Simulation summary

We ran r2SCAN on HSE06 geometries on substitutional Cd on the Ga site complexed with substitutional In on the Ga site (CdGa–InGa) in hexagonal gallium nitride (charge 0, spin 1/2, about Cs symmetry, nucleus: Ga with 4 N at 1.93 to 1.95 Å, 1.95 Å from the atom with the most spin, mean of 2 alike) and found that its ⁶⁹Ga quadrupole coupling constant is 11.4 MHz and its Voronoi spin population of the atom is -0.004 electrons.